DFT-PBEsol predicts that the (100) surface of CaCu9Cd2 (space group P4/mbm) (8.3 Å film) has an electronic DOS in a window of about ±0.2 eV centered on the Fermi energy of 0.353 states/eV per atom.
r2SCAN+SOC gives the (110) surface of monoclinic BiCsN (space group C2/m, No. 12) (9.2 Å film) (remark: doubtful) an electronic DOS in a window of about ±0.2 eV centered on the Fermi energy of 0.486 states/eV per atom.
DFT-HSE06 predicts that tetragonal RhCa2 (space group I4/mcm, No. 140) has an electronic DOS in a window of about ±0.2 eV centered on the Fermi energy of 0.459 states/eV per atom.
HSE12s gives the (100) surface of tetragonal RhZrMg (space group P4/nmm, No. 129) (6.5 Å film) an electronic DOS in a window of about ±0.2 eV centered on the Fermi energy of 0.524 states/eV per atom.
DFT-HSE06 gives the (110) surface of monoclinic Al3Ru5Ti2 (space group P2/m, No. 10) (5.5 Å film) an electronic DOS in a window of about ±0.2 eV centered on the Fermi energy of 0.328 states/eV per atom.
DFT-PBEsol gives cubic SnAuAg (space group F-43m, No. 216) an electronic DOS in a window of about ±0.2 eV centered on the Fermi energy of 0.369 states/eV per atom, a mean Fermi velocity ⟨vF⟩ of 11.12 10⁵ m/s, a G_Hill of 6.79 GPa, a polycrystalline Young's modulus (Hill) of 19.87 GPa, an elastic stiffness constant C11 of 95.30 GPa and an elastic stiffness constant C12 of 87.27 GPa.
DFT-HSE06 gives the (100) surface of CaMg5Ag2 (space group Immm) (7.2 Å film) an electronic DOS in a window of about ±0.2 eV centered on the Fermi energy of 0.458 states/eV per atom.
DFT-HSE06 predicts that the (11-20) surface of trigonal NbTa2CN2 (space group P3m1, No. 156) (7.4 Å film) has an electronic DOS in a window of about ±0.2 eV centered on the Fermi energy of 0.363 states/eV per atom.
DFT-PBEsol predicts that the (110) surface of tetragonal Rh3Ru (space group P4/mmm, No. 123) (7.5 Å film) has an electronic DOS in a window of about ±0.2 eV centered on the Fermi energy of 1.637 states/eV per atom.
HISS+SOC gives the (010) surface of orthorhombic Mo2C (space group Pnnm, No. 58) (5.2 Å film) an electronic DOS in a window of about ±0.2 eV centered on the Fermi energy of 0.607 states/eV per atom.
HISS gives the (100) surface of tetragonal RhZrMg2 (space group I4/mmm, No. 139) (6.4 Å film) an electronic DOS in a window of about ±0.2 eV centered on the Fermi energy of 0.788 states/eV per atom.
DFT-PBEsol gives a (001) film of BaSnBi2 (about 9 Å thick (on the ordered crystal's own axes), with As for the outermost Bi) (remark: doubtful: the cells may differ in a second way, such as a distortion that only some of them made, so their differences needn't come from the stated change) an electronic DOS in a window of about ±0.2 eV centered on the Fermi energy of 0.596 states/eV per atom.
DFT-HSE06 predicts that tetragonal Co2CaB2N (space group I4/mmm, No. 139) has an electronic DOS in a window of about ±0.2 eV centered on the Fermi energy of 0.217 states/eV per atom, a spin polarization near the Fermi level of -19.38 % and a maximum local spin moment of 1.134 μB.
DFT-r2SCAN predicts that the (001) surface of tetragonal Fe4ScSi2 (space group P4_2/mnm, No. 136) (3.7 Å film) has an electronic DOS in a window of about ±0.2 eV centered on the Fermi energy of 0.908 states/eV per atom, a spin polarization near the Fermi level of 4.52 % and a maximum local spin moment of 2.721 μB.
r2SCAN+rVV10 predicts that the (101) surface of tetragonal Ni2SrGe2 (space group I4/mmm, No. 139) (3.8 Å film) (remark: doubtful) has an electronic DOS in a window of about ±0.2 eV centered on the Fermi energy of 0.360 states/eV per atom.
DFT-r2SCAN predicts that the (001) surface of YNi4As2 (space group P42/mnm) (7.5 Å film) has an electronic DOS in a window of about ±0.2 eV centered on the Fermi energy of 0.918 states/eV per atom.
DFT-HSE06 predicts that a (001) film of Co2Ni (about 10 Å thick ({100} on the underlying cubic axes)) has an electronic DOS in a window of about ±0.2 eV centered on the Fermi energy of 0.325 states/eV per atom and a maximum local spin moment of 2.137 μB.
Experiment gives MnAl (τ, P4/mmm) an ordered moment of 1.94 μB (for Mn). DFT (LDA) gives MnAl (space group P4/mmm) an electronic DOS in a window of about ±0.2 eV centered on the Fermi energy of 0.552 states/eV per atom, a mean Fermi velocity ⟨vF⟩ of 4.640 10⁵ m/s, a spin polarization near the Fermi level of -43.44 % and a maximum local spin moment of 2.486 μB.
AM05 gives tetragonal Cu8Ni (space group I4/mmm, No. 139) an electronic DOS in a window of about ±0.2 eV centered on the Fermi energy of 0.317 states/eV per atom.
mBEEF predicts that Sc4CoPd2Zn (space group R-3m) has an electronic DOS in a window of about ±0.2 eV centered on the Fermi energy of 0.572 states/eV per atom.
In experiments on Er (P63/mmc), the ordered moment is 9 μB (hcp, for Er, neutron diffraction). LDA+U predicts that hcp Er has an electronic DOS in a window of about ±0.2 eV centered on the Fermi energy of 1.861 states/eV per atom, a mean Fermi velocity ⟨vF⟩ of 1.584 10⁵ m/s, a spin polarization near the Fermi level of -55.68 % and a maximum local spin moment of 2.063 μB.
DFT-PBEsol predicts that the (100) surface of orthorhombic Ni5Mo (space group Cmmm, No. 65) (3.6 Å film) has an electronic DOS in a window of about ±0.2 eV centered on the Fermi energy of 1.510 states/eV per atom.
PBEsol+SOC gives orthorhombic Co3Ru2 (space group Immm, No. 71) an electronic DOS in a window of about ±0.2 eV centered on the Fermi energy of 1.378 states/eV per atom, a maximum local spin moment of 1.588 μB and a highest atom-resolved orbital moment mL in absolute value of 0.078 μB.
DFT-PBEsol predicts that the (0001) surface of trigonal Co2Y3 (space group P-3m1, No. 164) (11.6 Å film) has an electronic DOS in a window of about ±0.2 eV centered on the Fermi energy of 0.733 states/eV per atom.
DFT-PBEsol predicts that a film, in (010) orientation, of BiPd4Pt (about 8 Å thick (on the ordered crystal's own axes), with Au for the outermost Pd) has an electronic DOS in a window of about ±0.2 eV centered on the Fermi energy of 0.592 states/eV per atom.
DFT-PBEsol predicts that the (010) surface of Mg2ZrIr3 (space group Cmmm) (20.1 Å film) has an electronic DOS in a window of about ±0.2 eV centered on the Fermi energy of 0.432 states/eV per atom.
MS-PBEl gives the (11-20) surface of hexagonal GaNiV (space group P-6m2, No. 187) (10.1 Å film) an electronic DOS in a window of about ±0.2 eV centered on the Fermi energy of 1.068 states/eV per atom.
DFT-r2SCAN predicts that the (11-20) surface of IrCo2Pt (space group R-3m) (5.3 Å film) has an electronic DOS in a window of about ±0.2 eV centered on the Fermi energy of 0.800 states/eV per atom, a spin polarization near the Fermi level of -67.64 % and a maximum local spin moment of 2.207 μB.
GAM predicts that a film, in (010) orientation, of Zr2YCa3N6 (about 10 Å thick ({11-20} on the underlying hexagonal axes), with Mg for the outermost Ca) has an electronic DOS in a window of about ±0.2 eV centered on the Fermi energy of 0.680 states/eV per atom.
DFT-r2SCAN gives the (100) surface of tetragonal NiRuHfSi2 (space group I-4m2, No. 119) (7.6 Å film) an electronic DOS in a window of about ±0.2 eV centered on the Fermi energy of 0.623 states/eV per atom.
DFT-r2SCAN gives a film, in (001) orientation, of GaRuO4 (about 8 Å thick ({101} on the underlying tetragonal axes)) an electronic DOS in a window of about ±0.2 eV centered on the Fermi energy of 0.323 states/eV per atom, a spin polarization near the Fermi level of -6.74 % and a maximum local spin moment of 1.013 μB.
DFT-PBEsol gives the (100) surface of Ca2Pt2Sn (space group Immm) (6.7 Å film) (remark: doubtful) an electronic DOS in a window of about ±0.2 eV centered on the Fermi energy of 0.568 states/eV per atom.